Calculated properties

When Co(CH2CHCH2)(CO)3* dissociation to Co(CH2CHCH)(CO)3* and H* on the Co/Si-terminated CoSi(100) surface with 14.1 preadsorbed Si atoms per nm² (1.56 nm² surface supercell) is calculated with rev-vdW-DF2 (remark: this method missed its lab check on clean surfaces' barriers; the surface itself rearranges; an adsorbed state may be short-lived), the ETS − E(separately adsorbed products) is 1.75 eV.

When an O atom (bonded to 3 In and 1 Zn; 3.20 Å from the defect) at an O vacancy holding two H (charge +2; as one H on metal and a hydroxyl; the missing O was bonded to 4 In and 1 Zn; nearest metals Zn at 2.0 Å, In at 2.3 Å, In at 2.6 Å, In at 2.7 Å and In at 2.8 Å) in amorphous InZnO_x (In/Zn = 5/1) is calculated with LAK on r2SCAN geometries (remark: such values missed their lab check; a learned potential made the glass), the ¹⁷O quadrupole coupling constant (C_Q) is -2.89 MHz.

When silicon impurity at the CSL Σ3 (112)[1-10] symmetric tilt boundary in face-centred cubic copper (solute on the Cu site 2.5 Å away from the interface plane, boundary area of 0.63 nm² per solute atom) is calculated with r2SCAN (remark: this method missed its lab check), the ΔE_seg (bulk Cu substitutional reference, negative = exothermic segregation) is -0.03 eV.

When the H_i–C_Si pair in 4H-silicon carbide in P63mc (4H polytype, charge -1, on the Si site with 4 C at 1.88 to 1.89 Å, atom: C with 3 Si at 1.78 Å, 1.6 Å from the defect) is calculated with HSE06 ΔSCF on r2SCAN geometries (remark: such values missed their lab check), the C 1s XPS chemical shift vs. the equivalent site in the defect-free crystal is -2.28 eV and the C 1s core-level shift with respect to the site-averaged pristine bulk value is -2.30 eV.

When a surface W atom (bonded to 10 W, and to C and Mo of the adsorbate; level with the adsorbate-free surface's top heavy atom; one of 3 alike) beside reacted Mo(CO)6 (split into C5MoO5 (on W) and CO (on W)) on bare W(110) (coverage 0.88 per nm²) is calculated with r2SCAN+rVV10 (remark: other products may be lower), the d_min(W–W) is 2.66 Å, the maximum W–W bond length is 3.26 Å, the d(W–C_ads) is 2.25 Å and the d(W–Mo_ads) is 2.73 Å.

We ran r2SCAN+rVV10 on a rearranged configuration of a-InGaZnO4 with surface OH after HCl adsorption at 6.9 molecules/nm² (surface unit cell of 1.16 nm²) (remark: a rebuilt layer, which a real surface needn't reach; one patch of a glass that a learned potential made) and found that its pre-modification mean Bader charge of surface Zn that becomes bonded to 1 added Cl is 1.34 e, its mean net atomic charge (Bader) after modification, surface Zn with 1 added Cl neighbours is 1.29 e, its mean Zn–O back-bond length before modification, for back bonds that stay intact, surface Zn bonded to 1 of the added Cl is 1.989 Å and its mean d(Zn–O) of intact back bonds, post-modification, surface Zn with 1 added Cl is 1.983 Å.

When a suspended (112)-oriented film, 0.67 nm in thickness, of tantalum arsenide in I41md (6 atomic layers thick, inequivalent surfaces, Ta termination on top) is calculated with PBEsol on rescaled r2SCAN geometries (remark: functionals differ widely on its moments), the DOS at EF is 0.738 states/(eV atom).

We ran CCSD(T)//ωB97X-D3(BJ) on the gas-phase ion-pair formation e⁻ + C6H5F → Ph⁺ + F⁻ + e⁻ (parent molecule: fluorobenzene) (remark: not checked against measurements) and found that its 0 K thermochemical limit for the reaction is 10.30 eV.

We ran ωB97M-V//ωB97X-D3(BJ) on the gas-phase dissociation MoCp2(OH) → MoCp2 + OH (remark: not checked against measurements) and found that its dissociation energy at 0 K is 3.13 eV.

We ran optB88-vdW on rev-vdW-DF2 geometries on an ordered monolayer of the phosphonic acid C11H25O4P (R-PO(OH)2 → RPO3H* + H*, R = 11-hydroxyundecyl, H* on a surface anion) on adsorbate-free monoclinic HfO2(-111) surface (2.29 molecules per square nanometre, with 1 in the computational cell) (remark: not checked against measurements; protons moved, so the layer isn't quite the equation's product) and found that its per-molecule reaction energy ΔEr (from the uncoated surface and gaseous reactant, ΔEr < 0 favorable) is -4.86 eV.

We ran harmonic transition-state theory on optB88-vdW//rev-vdW-DF2 on the reaction Mo((CH3)3CN)2(N(CH3)2)(NH3)* → Mo((CH3)3CN)2(N(CH3)2)(NH2)* + H* on Mo/N-terminated β-Mo2N(001) (remark: the same calculation in rev-vdW-DF2 missed its lab check on barriers; the program warned about an electronic state; only an estimate, as no saddle converged) and found that its log10 of the forward rate constant in s⁻¹ at 200 °C is 7.5, its log10 of the forward rate constant in s⁻¹ at 300 °C is 8.3, its log10 of the forward rate constant in s⁻¹ at 400 °C is 8.9 and its log10 kb (s⁻¹ per site, unit coverages) at 300 °C is -4.6.

When a Sn_Si center in molybdenum disilicide in I4/mmm is calculated with PBEsol on r2SCAN geometries (remark: not checked against measurements; may not be converged with the cell's size), the dissolution energy of Sn with elemental bulk Sn and Si as reference states is 2.10 eV.